Task: estimate the HSE06 result for a (110) slab of cubic dicalcium stannide in Fm-3m, cubic (10.6-Å-thick slab).
Answer: electron affinity (EA) 2.72 eV

Task: estimate the HSE06 result for a two-dimensional (2D) nanosheet of NbW2S4Te2 in Cm, monoclinic (thickness of 2 layers).
Answer: calculated VBM–CBM gap 0.00 eV

Q: What does r2SCAN+D3(BJ) give for a neutral K vacancy (V(K)) in K2HfPoO6 in Fm-3m, cubic (relative to the pure elements, supercell of 30 atoms)?
A: The defect formation enthalpy ΔHf is 5.51 eV.

Q: What does r²SCAN give for a Rh substitutional on Si (Rh(Si)) in cubic perovskite strontium metasilicate (1 in every 8 substituted)?
A: The total spin magnetic moment of the cell is 1 Bohr magnetons and the largest atomic spin magnetic moment is 0.413 Bohr magnetons.

Task: estimate the PBEsol result for a (11-20) slab of IrCo3 in P-6m2, hexagonal (3.9-Å-thick slab).
Answer: average nearest-neighbor distance 2.361 Å, film thickness t from the outermost nuclear positions 2.461 Å and shortest interatomic distance 2.205 Å

Q: What does PBEsol give for the (110) surface of ScHfRuCo in F-43m (4.4 Å film)?
A: The calculated VBM–CBM gap is 0.00 eV.

Task: estimate the PBEsol result for Mn substituting for Mo (site 2 of 2) in Mo2AlC in R3m (1 in 14).
Answer: density of states N(E) averaged over approximately EF ± 0.4 eV 0.588 states/eV per atom, spin polarization near the Fermi level 1.86 %, total spin magnetic moment of the cell 1.937 Bohr magnetons and largest atomic spin magnetic moment 1.809 Bohr magnetons

Task: estimate the PET-OMAD-S (machine-learned potential) result for In3Te in Pnma.
Answer: volume per atom 27.7 Å3/atom

Task: estimate the optPBE-vdW result for FrCuAs in C2/m, monoclinic (remark: doubtful: it includes the strain energy of another functional's geometry).
Answer: E_f -0.26 eV atom⁻¹

Q: What does r²SCAN give for a (110) slab of YAlSi in I4_1md, tetragonal (4.3-Å-thick slab)?
A: The surface energy γ is 1.21 J/m².

Task: estimate the r²SCAN result for the (100) surface of Ti5In2Sn in I4/mmm (6.2 Å film).
Answer: surface energy γ 1.57 J/m²

Task: estimate the HISS result for a neutral Ni vacancy in 2H-AgNiO2 in P63/mmc (32-atom cell) (remark: doubtful: the cells may differ in a second way, such as a distortion that only some of them made, so their differences needn't come from the stated change).
Answer: largest atomic spin magnetic moment 1.342 Bohr magnetons